Simulation summary

## alpha-cristobalite SiO2 (101) surface, single silanol coverage 4.9 /nm², reaction O-H* + ReF6 → O-ReF5* + HF (first ligand exchange), 1.63 nm² supercell
rev-vdW-DF2//r²SCAN+rVV10 results
remark: r2SCAN+rVV10 missed its lab check on barriers
activation barrier from the adsorbed state: 0.68 eV
transition-state energy relative to the separated reactants: 0.41 eV
activation energy of the reverse reaction starting from the adsorbed products: 0.50 eV
max(Ej − Ei) over all states i and later states j of the reaction path, including the desorbed state: 0.68 eV

## Ge(111), with one H on each top Ge atom, etch step (*Ge)SiI3 + H2O(g) → *GeH + SiI3(OH)(g) (H2O breaking the last Si-Ge back bond), 1.25 nm² cell
HSE06-D3(BJ)//r²SCAN+rVV10 results
remark: r2SCAN+rVV10 missed its lab check on barriers
energy barrier from the adsorbed reactants to the transition state: 1.88 eV
transition-state energy relative to the separated reactants: 1.66 eV
reverse barrier height measured from the adsorbed product state: 2.01 eV
max(E_later − E_earlier) over all pairs of states on the reaction pathway, desorption included: 1.88 eV